bare (10-10) face of AlN, surface Al atom (bonded to 3 N, and to F of the adsorbate; 0.1 Å above the adsorbate-free surface's top heavy atom) beside reacted HF (split into F (on Al) and H (on N)), coverage 1.08 per nm² by r2SCAN+rVV10 (remark: other products may be lower) -> shortest Al–N bond 1.88 angstrom, longest Al–N bond length 1.91 angstrom, Al–F bond length to the adsorbate 1.67 angstrom